CoPdP (P4/nmm, No. 129) / r2SCAN + Boltzmann transport with electron-phonon scattering (remark: this method missed its lab check on Hall coefficients for a constant mean free path; may not be converged) / ordinary weak-field Hall coefficient at 295 K (negative if electron-like) (field along a) -2.86 ×10⁻¹⁰ m³/C / ordinary weak-field Hall coefficient at 295 K (negative if electron-like) (field along c) -6.08 ×10⁻¹⁰ m³/C / ordinary weak-field Hall coefficient at 295 K (negative if electron-like) (averaged over directions) -3.94 ×10⁻¹⁰ m³/C / phonon-limited Hall mobility at 295 K (from the means over directions) 17 cm²/(V s)
B2 ScCu, J ⟂ [001] within the (110) surface plane, single crystal, Fuchs-Sondheimer-type diffuse surfaces with p = 0 / r2SCAN + a Boltzmann size-effect model (remark: not checked against measurements; its bulk resistivity comes from a calculation that missed its lab check) / thin-film resistivity at 295 K (5 nm thick) 35.7 μΩ cm / thin-film resistivity at 295 K (10 nm thick) 28.7 μΩ cm / thin-film resistivity at 295 K (20 nm thick) 25.4 μΩ cm
surface step AlH3Cl* + TiCl3* → TiHCl3* + AlH2Cl* on the aluminum-terminated (110) face of Al3Ti / optB88-vdW//rev-vdW-DF2 (remark: this method puts whole depositions too far uphill) / reaction energy (each species adsorbed separately) -0.52 eV
zinc blende GaAs (F-43m, No. 216), tin atom occupying a gallium lattice site (Sn_Ga), in the q = +1 charge state / r²SCAN / on-site force constant of Sn (in any direction) 11.4 eV/Å²
wurtzite Al0.67Sc0.33N alloyed with Ga at 16.7% of the cation sites, (0001) film, +1% biaxial strain, one Al24Sc16Ga8N48 SQS / HSE06 on r2SCAN+rVV10 geometries (remark: this method missed its lab check) / calculated band gap (counting any defect levels) 4.33 eV
Si2N2O (Cmc21, No. 36), arsenic at an interstitial site (As_i), in the lowest-energy configuration along its migration path / HSE (remark: a rival form or path lies close; not checked against measurements) / lowest principal value of the elastic dipole (positive if it expands the crystal) (charge -1, Fermi level at the valence band top) 2.1 eV / middle principal value of the elastic dipole (positive if it expands the crystal) (charge -1, Fermi level at the valence band top) 5.4 eV / highest principal value of the elastic dipole (positive if it expands the crystal) (charge -1, Fermi level at the valence band top) 27.4 eV
HexSH adsorbed on hydroxylated monoclinic HfO2(-111), with 2.3 terminal OH and 2.3 bridging OH per nm², associative (non-dissociative) adsorption at 0.76 nm⁻² / ωB97M-V//r2SCAN+rVV10 (remark: not checked against measurements) / adsorption energy (negative if bound) -1.48 eV
a single Cu adatom on Co(0001) with Zn in a quarter of its top layer / transition-state theory on r2SCAN+rVV10 with RPBE's prefactor (remark: not checked against measurements; the added element's arrangement is assumed) / rate per path of hopping in the easiest direction (25 °C) 1.1e+06 s⁻¹ / rate per path of hopping in the easiest direction (100 °C) 2e+07 s⁻¹ / rate per path of hopping in the easiest direction (250 °C) 5.2e+08 s⁻¹ / rate per path of hopping in the easiest direction (400 °C) 3.2e+09 s⁻¹
corundum (Al2O3), hafnium atom occupying an aluminum lattice site (Hf_Al), N↑ − N↓ equivalent to 0 μB at q = +1 and 1 μB at q = 0 / DD-r2SCAN (remark: such values missed their lab check) / relaxation energy (charge +1, from the geometry of charge 0) 1.16 eV / Huang Rhys factor (charge +1, from the geometry of charge 0) 15 / effective phonon energy (charge +1, along the +1/0 configuration coordinate) 70 meV / relaxation energy (charge 0, from the geometry of charge +1) 1.17 eV / Huang Rhys factor (charge 0, from the geometry of charge +1) 15 / effective phonon energy (charge 0, along the +1/0 configuration coordinate) 70 meV
Mo(110) surface with a 1/2 ML (2×1) oxygen overlayer in threefold sites, Cl atom (bonded to Ta; Cl-Ta 2.26 Å; one of 2 alike) of intact adsorbed TaCl5, surface concentration Γ = 0.89 nm⁻² / RPBE ΔSCF on r2SCAN+rVV10 geometries (remark: its lab check passed, but had no case like this; at best metastable, as a reacted form is lower) / core-level Cl 2p3/2 binding energy (from the Fermi level, calibrated to one measured line) 198.93 eV
gas-phase CH⁺ formation via e⁻ + HC3N → NCC + CH⁺ + 2e⁻, parent molecule: cyanoacetylene / PBE0-D3(BJ)//ωB97X-D3(BJ) / thermochemical threshold energy at 0 K 20.31 eV
tetragonal ZrO2, nickel atom occupying a zirconium lattice site (Ni_Zr) / HSE (remark: less sure for a partly filled d or f shell; the host's gap may be too narrow; this method missed its lab check) / transition level above valence band (+4/+3) 1.26 eV / transition level below conduction band (+4/+3) 4.48 eV / transition level above valence band (+3/-1) 1.63 eV / transition level below conduction band (+3/-1) 4.11 eV / transition level above valence band (-1/-2) 1.93 eV / transition level below conduction band (-1/-2) 3.81 eV
gallium zinc oxide (amorphous, 1 Ga per 5 Zn), Zn atom (neighbours O at 1.89, 1.93 and 1.99 Å; H at 1.81 Å; nearest metal Zn at 3.01 Å; 1.76 Å from the defect) at an O vacancy holding one H (charge -1; as H on metal; the missing O was bonded to 4 Zn; nearest metals Zn at 1.8 Å, Zn at 1.8 Å, Zn at 2.2 Å, Zn at 2.7 Å and Zn at 3.3 Å) / r²SCAN (remark: not checked against measurements; a learned potential made the glass; metals trap two of the electrons, and in HSE06 such forms are almost never as stable as charge +1; without the cell's charged background, about 0.2 eV higher per unit of positive charge; with the core hole its sign may differ) / initial-state Zn 1s binding-energy shift (relative to its element's mean in the defect-free film) 0.66 eV / initial-state Zn 1s binding-energy shift (relative to the same atom without the defect) 0.83 eV
first intermediate in the aqueous cleavage of the Si-O bond of Si(OH)3-OTi(OH)3 (a cluster model of a silicate of Ti) by HF, 3 further explicit waters, etchant at 1 mol/L, associative path; at this point: adduct / ωB97M-V/SMD//B3LYP-D4 / Si-O Wiberg bond order (bond to the leaving group) 0.54 / intrinsic atomic orbital charge on the central Si 1.91 e / intrinsic atomic orbital charge on the leaving O -0.81 e / Si-F Wiberg bond order (new bond) 0.48
Br-Si(100)(2×1) with one Si-Br bond on each dimer atom, one impact of a neutral 50 eV Ar atom, incident at 75° from the normal, on a line that passes 1.68 Å from Br 2.1 Å above the top and 0.29 Å from Br 2.1 Å above the top, slab at 0 K / r2SCAN molecular dynamics (remark: not checked against measurements; one trajectory, not a mean) / number of the slab's bonds left broken 0.00
clean Rh(111), surface Rh atom (bonded to 9 Rh, and to F of the adsorbate; 0.1 Å above the adsorbate-free surface's top heavy atom; one of 3 alike) beside intact adsorbed WF6, surface concentration Γ = 1.01 nm⁻² / r2SCAN on r2SCAN+rVV10 geometries / Bader charge of Rh (ground state) 0.16 e / Bader charge of Rh (with the core hole, counting its charge) 0.03 e / range of the initial-state Rh 3d5/2 shifts over the like atoms (highest less lowest) 0.12 eV